Calculated properties

Q: What does r²SCAN give for KRhTeO₆ [P312]?
A: The ΔEf is -1.12 eV per atom.

Q: What does r²SCAN give for TaCoNi₂ [Pmmn]?
A: The ΔEf is -0.26 eV per atom.